Simulation summary

[DFT (r2SCAN)] monoclinic Al₂ReMo₂VNb₂ (C2, #5), wavelength: 633, thickness: 10: yellowness b* = -2, chroma C* = 2, share of sunlight that a flat surface absorbs = 39 %, transmittance of daylight through a film 10 nm thick = 16 %, width of the hyperbolic range of photon energy = 0.00 eV, contrast of the reflectance between polarisations at 633 nm = 5 points
[DFT-PBEsol] rhombohedral Ta₃Ti₃N₇ (R3, #146), wavelength: 633, thickness: 10: yellowness b* = 29, chroma C* = 29, share of sunlight that a flat surface absorbs = 36 %, transmittance of daylight through a film 10 nm thick = 49 %, width of the hyperbolic range of photon energy = 0.00 eV, contrast of the reflectance between polarisations at 633 nm = 7 points
[DFT-PBEsol] orthorhombic Al₂₀Si₄P₁₅ (Pmma, #51), wavelength: 555, thickness: 200: yellowness b* = -1, chroma C* = 2, share of sunlight that a flat surface absorbs = 67 %, transmittance of daylight through a film 200 nm thick = 2 %, width of the hyperbolic range of photon energy = 0.32 eV, contrast of the reflectance between polarisations at 555 nm = 13 points
[DFT-PBEsol] monoclinic Zr₇Al₂MgN₁₁ (Cm, #8), wavelength: 555, thickness: 200: yellowness b* = -2, chroma C* = 11, share of sunlight that a flat surface absorbs = 61 %, transmittance of daylight through a film 200 nm thick = 3 %, width of the hyperbolic range of photon energy = 0.16 eV, contrast of the reflectance between polarisations at 555 nm = 0 points